{"compound": "SnS-type single-layer SnGeSeTe (top sublayer Ge + Se, bottom sublayer Sn + Te)", "system": "structural relaxation initialized in a polar state", "method": "r2SCAN+rVV10", "remark": "not checked against measurements; another form is lower than the polar one", "armchair lattice constant [angstrom]": 4.794, "lattice parameter in the zigzag direction [angstrom]": 4.116, "thickness from atomic positions (z_max − z_min) [angstrom]": 2.71, "polar cation displacement along the armchair direction [angstrom]": 0.508, "in-plane 2D polarization [pC/m]": 394, "voltage of the top-side vacuum with respect to the bottom-side vacuum [V]": -0.367}